DFT results

crystal & space group & case & theory & remark & E_f [eV] \\
\hline
rhombohedral TiRu4NiAl2 & R-3m, rhombohedral & neutral Al vacancy defect, 32-atom cell, from the pure elements & PBEsol & - & 4.77 \\
monoclinic Sc6AsP2Sb3 & C2/m, monoclinic & neutral O interstitial, 36-atom cell, from the pure elements & LDA & doubtful: it includes the strain energy of another functional's geometry & -2.80 \\
orthorhombic Zr4VC2N3 & Imm2, orthorhombic & neutral C-on-N antisite defect (site 3 of 3), 30-atom cell, from the pure elements & r2SCAN & - & 1.69 \\
orthorhombic Ca3InNSb2 & Immm, orthorhombic & neutral Sb-on-In antisite defect, 35-atom cell, from the pure elements & HSE06 & doubtful: it includes the strain energy of another functional's geometry & 0.60 \\